First-principles data

Crystal	Symmetry	System	Functional	Remark	Zr 3d core-level shift relative to the perfect crystal [eV]	Screening contribution to the Zr 3d binding-energy shift with respect to the pristine crystal [eV]
monoclinic ZrO2	No. 14	(Va_O–Cl_O) defect complex, charge -1, on the O site with 3 Zr at 2.05 to 2.16 Å, atom: Zr with 5 O at 2.13 to 2.34 Å and 1 Cl at 2.43 Å, 2.1 Å from the defect	r²SCAN ΔSCF	such values missed their lab check, which had only other elements; less sure, as charge may have moved towards the hole	-2.85	-1.32